In5Ga3Se7S in P1, neutral Se interstitial, 32 atoms per supercell; HSE06+D3(BJ); computed largest gap near E_F: 1.273 eV; computed HOMO-LUMO energy gap ΔE_HL: 1.273 eV
stannite-type Cu2HgSiTe4, substitutional As impurity at the Te site, on 1 of 16 sublattice sites; r2SCAN; ΔE_sub: 0.50 eV